1. SiC (carborundum) (space group #186), W substituting for Si at the C-core vacancy-type Frank partial dislocation, 4H, 1/4[0001] Burgers vector, ⟨11-20⟩ line, (0001) fault, lowest core configuration found, one defect per 12.3 Å of dislocation line: HSE06 on r²SCAN geometries (remark: not checked against measurements) thermodynamically stable defect charge state at the core, midgap Fermi level 0.00 e, ground-state charge of the defect in bulk material away from the dislocation, EF at the middle of the band gap 1 e, (+1/0) transition level above the bulk valence band maximum for the defect at the dislocation core 1.37 eV, charge transition level ε(+2/+1) in the bulk, relative to the VBM 1.03 eV, charge transition level ε(+1/0) in the bulk, relative to the VBM 1.69 eV, charge transition level ε(0/-1) in the bulk, relative to the VBM 3.13 eV
2. single Be atom inserted into an organosilicate glass network (SiCOH) with a 2:3 ratio of methyl groups to Si atoms, electron chemical potential at midgap: DFT-r2SCAN (remark: not checked against measurements; the glass is a bond-switching model; no lower charge was tried) charge state with the lowest formation energy 0.00 e
3. InP (indium monophosphide) (space group #216), lithium interstitial at the In-core 30-degree Shockley partial, Burgers vector 1/6⟨112⟩, line along ⟨110⟩, glide plane (111), core structure: glide set, with its core atoms paired along the line, one defect per 16.7 Å of line: HSE06 on r²SCAN geometries (remark: not checked against measurements) most stable charge state at the dislocation core with the Fermi level 65% of the way up the gap 1 e, ground-state charge of the defect in bulk material away from the dislocation, Fermi level 65% of the gap above the valence band edge 1 e
4. interstitial Ca atom in Si-rich hydrogenated amorphous silicon nitride (a-SiN:H) containing 13 at.% H, electron chemical potential at midgap: HSE06 on r²SCAN geometries (remark: not checked against measurements; the glass is a bond-switching model; no lower charge was tried) charge state with the lowest formation energy 0.00 e
5. excess Nb atom in non-crystalline InGaZnO₄, electron chemical potential at midgap: DD-PBE0 on r²SCAN geometries (remark: not checked against measurements; a learned potential made the glass; the cell was lower at charge +4, which isn't counted) charge state with the lowest formation energy 5 e
6. extra Ti atom in FSG dielectric (SiOF) (7% F), electron chemical potential at midgap: r²SCAN+rVV10 on r²SCAN geometries (remark: not checked against measurements; the glass is a bond-switching model) charge state with the lowest formation energy 1 e
7. Ge (space group Fd-3m), Fe on Ge's site at the Lomer edge dislocation, Burgers vector 1/2⟨110⟩, line along ⟨110⟩, glide plane (001), core structure: 5/7 ring, one defect per 16.1 Å of line: HSE06 on r²SCAN geometries (remark: not checked against measurements; an electronic state is unsure; the crystal between the cell's cores is strongly sheared) most stable charge state at the dislocation core with the Fermi level 12% of the way up the gap -2 e, ground-state charge of the defect in bulk material away from the dislocation, Fermi level 12% of the gap above the valence band edge -1 e, charge transition level ε(0/-1) in the bulk, relative to the VBM 0.05 eV, charge transition level ε(-1/-2) in the bulk, relative to the VBM 0.50 eV
8. Si (elemental silicon) (space group #227), In_Si at the vacancy-type Frank partial, Burgers vector 1/3⟨111⟩, line along ⟨110⟩, fault plane (111), core structure: 5/7 ring, with every atom fourfold, one defect per 15.4 Å of line: HSE06 on r²SCAN geometries (remark: not checked against measurements) thermodynamically stable defect charge state at the core, midgap Fermi level 1 e, ground-state charge of the defect in bulk material away from the dislocation, EF at the middle of the band gap -1 e, (+1/-1) transition level above the bulk valence band maximum for the defect at the dislocation core 0.64 eV, charge transition level ε(0/-1) in the bulk, relative to the VBM 0.13 eV
9. additional Mg atom in BPSG containing three B and two P atoms for every 14 Si atoms, electron chemical potential at midgap: r²SCAN+rVV10 on r²SCAN geometries (remark: not checked against measurements; the glass is a bond-switching model; no lower charge was tried) charge state with the lowest formation energy 0.00 e
10. an extra Y atom in organosilicate glass (SiCOH) with one methyl group to each Si, Fermi level at mid-gap: PBEsol on r²SCAN geometries (remark: not checked against measurements; the glass is a bond-switching model; a higher charge may be more stable) charge state with the lowest formation energy 1 e
11. excess Ga atom in non-crystalline Al₃O₃N, electron chemical potential at midgap: DD-PBE0 on r²SCAN geometries (remark: not checked against measurements; a learned potential made the glass) charge state with the lowest formation energy 1 e
12. an extra Ni atom in amorphous As2Se3, Fermi level at mid-gap: DFT-r2SCAN (remark: this method missed its lab check; a learned potential made the glass; the guest binds to a flaw of the glass in some cells) charge state with the lowest formation energy 0.00 e
13. additional magnesium atom in an a-C:H matrix with 36 atomic percent hydrogen, electron chemical potential at midgap: DFT-r2SCAN (remark: not checked against measurements; the glass is a bond-switching model; no lower charge was tried) charge state with the lowest formation energy 0.00 e
14. AlAs (aluminium arsenide) (space group #216), substitutional S on the As site at the As-core 30° Shockley partial, Burgers vector 1/6⟨112⟩, line along ⟨110⟩, glide plane (111), core structure: glide set, with its core atoms paired along the line, one defect per 16.1 Å of line: HSE06 on r²SCAN geometries (remark: not checked against measurements) thermodynamically stable defect charge state at the core, midgap Fermi level -1 e, ground-state charge of the defect in bulk material away from the dislocation, EF at the middle of the band gap 1 e
15. an extra Pd atom in amorphous HfO2, Fermi level at mid-gap: PBEsol on r²SCAN geometries (remark: not checked against measurements; a learned potential made the glass) charge state with the lowest formation energy 0.00 e
16. GaP (space group F-43m), interstitial Li at the P core of the perfect 60° dislocation, Burgers vector 1/2⟨110⟩, line along ⟨110⟩, glide plane (111), core structure: glide set, with a 5/7 ring and a single period, one defect per 15.4 Å of line: HSE06 on r²SCAN geometries (remark: not checked against measurements) thermodynamically stable defect charge state at the core, midgap Fermi level 1 e, ground-state charge of the defect in bulk material away from the dislocation, EF at the middle of the band gap 1 e